Computed values

Crystal & Space group & Theory & avg. NN distance at the Ta site (2 neighbors) [Å] \\
\hline
monoclinic TaOI3 & C2/m & r2SCAN+D3(BJ) & 1.938 \\